1. GeV3OS4 (Pm): r2SCAN+rVV10 energy of formation -1.24 eV/atom
2. Ag3Sc2Sb3 (Amm2): r2SCAN+rVV10 energy of formation -0.54 eV/atom
3. NaTlRhMo2O15P3 (Pmn21): r2SCAN+U energy of formation -2.07 eV/atom
4. Cu2SeO6 (C2/m): r2SCAN+rVV10 energy of formation -0.59 eV/atom
5. Pt4Ge (P4/nmm): r2SCAN energy of formation -0.25 eV/atom
6. CoFe3B3 (Pmc21): r2SCAN energy of formation -0.25 eV/atom
7. Zn4YGe2 (P-3m1): r2SCAN energy of formation -0.30 eV/atom
8. Ta2Mg2O5 (P-1): r2SCAN energy of formation -2.74 eV/atom